Simulation summary

| Crystal | Symmetry | Case | Functional | Remark | Result | measured |
|---|---|---|---|---|---|---|
| Ga2CS | I-42d | on the lattice of Al2CS | SevenNet-l3i5 (machine-learned potential) | - | incompressibility 111 GPa | - |
| tetragonal Sn4ZnTe5 | No. 139 | - | PET-OMat-S (machine-learned potential) | - | frequency of the lowest Γ-point optical mode (negative values denote imaginary frequencies) -86.21 cm⁻¹ | - |
| trigonal sodium hexafluorostannate (Na2SnF6) | No. 162 | - | PET-MAD-S 1.6 (machine-learned potential) | - | volume per atom 13.4 Å³/atom | - |
| monoclinic SrMg2F6 | No. 12 | - | r²SCAN | - | computed band gap Eg 7.77 eV | - |
| hexagonal delafossite YCuO2 | - | - | PBEsol | doubtful | directional harmonic mean hole mass ⟨1/mh*⟩⁻¹ 1.630 m_e | - |
| tetragonal Ti6CoAu | No. 139 | - | r²SCAN-L | doubtful: it includes the strain energy of another functional's geometry | ΔEf -0.13 eV/atom | - |
| rhombohedral In2Al3AsSb4 | No. 160 | - | optB88-vdW | - | volume per atom 31.5 Å³/atom | - |
| tetragonal Zr2CoNiPb2 | No. 115 | - | r²SCAN | - | crystal density 9.870 g/cc; average distance from each atom to its closest neighbor 2.685 Å; unit cell dimension a 4.399 Å; c lattice constant 6.211 Å; average Pb-site bond length (4 nearest neighbors) 2.693 Å | - |
| cubic WMo | No. 227 | - | OFR2 | - | D(E) averaged from about 0.2 eV below to about 0.2 eV above EF 0.520 states/eV per atom | - |
| hexagonal manganese sulfide (MnS) | No. 194 | - | PBEsol+SOC | not the ground state | D(E) averaged from about 0.2 eV below to about 0.2 eV above EF 0.607 states/eV per atom; highest spin moment of any atom 1.976 μB; largest magnitude of the atomic orbital moment μL 0.001 μB; average vF 2.858 10⁵ m/s | MnS (α, Fm-3m): ordered moment 5 μB (for Mn, 4.2 K) |
| orthorhombic In2GaP2As | No. 71 | at 15 GPa | r²SCAN | - | optical reflectivity at a wavelength of 589 nm 39.80 %; refractive index at a wavelength of 589 nm 4.166; refractive index at a wavelength of 193 nm 1.067; k at 193 nm 2.178 | - |
| tetragonal In2GaTe2S | No. 99 | - | LDA | - | D(E) averaged from about 0.2 eV below to about 0.2 eV above EF 0.372 states/eV per atom | - |
| trigonal CaNa2Se2 | No. 164 | on the lattice of CaAg2Se2 | PBEsol+D3(BJ) | - | computed Eg^dir 2.742 eV | - |
| monoclinic LiAs3O8 | No. 12 | -1.5% biaxial strain in the (001) plane | PBEsol | - | E(ε) − E(0) 4.214 meV/atom; average in-plane stress (σxx + σyy)/2 (tensile > 0) -3.475 GPa | - |
| Sr2Au3Ag4 | Fmmm | - | LDA | doubtful: it includes the strain energy of another functional's geometry | ΔEf -0.32 eV/atom | - |
| monoclinic AuZn5 | No. 11 | -1.5% biaxial strain in the (010) plane | PET-OMat-S (machine-learned potential) | - | volume per atom 15.5 Å³/atom | - |
| monoclinic Mg2CrTaN4 | No. 10 | -1.5% uniaxial strain along [100] | HSE06 | - | volume per atom 9.9 Å³/atom | - |
| trigonal SnPt2S3Se3 | No. 156 | - | GW (G0W0@PBEsol) | - | computed Eg^dir 1.570 eV | - |
| monoclinic SnPb7Se4Te4 | No. 6 | -2.4% biaxial strain in the (010) plane | HSE06 | - | computed band gap Eg 0.36 eV | - |
| monoclinic ZrSn2S4Se2 | No. 12 | +1.5% biaxial strain in the (001) plane | HSE06+D3 | - | computed band gap Eg 1.16 eV | - |
| monoclinic Sc4SnAsTe2 | No. 10 | - | PET-OMat-S (machine-learned potential) | - | volume per atom 24.5 Å³/atom | - |
| hexagonal Ba2Cu2PAs | No. 187 | - | LDA | - | volume per atom 22.7 Å³/atom | - |
| AgAlO2 | P63/mmc | +1.2% biaxial strain in the (11-20) plane | HSE06 | - | computed Eg^dir 3.934 eV; median optical transition energy 6.752 eV; E(ε) − E(0) 3.881 meV/atom; average in-plane stress (σxx + σyy)/2 (tensile > 0) 4.915 GPa | - |
| monoclinic ScGaN2 | No. 8 | on the lattice of ScAlN2 | B3LYP | - | computed band gap Eg 2.37 eV | - |